{"compound": "N_O near the a-SiO₂/a-InGaZnO₄ interface", "system": "mixed Ga/In/Si coordination (1/1/1), 0.8 Å inside a-InGaZnO₄ from interface 1", "method": "HSE06 hybrid DFT", "remark": "one site in one model; this method missed its lab check", "Fermi contact coupling of 14N at the atom carrying the most spin, charge state +2 [MHz]": 42.1}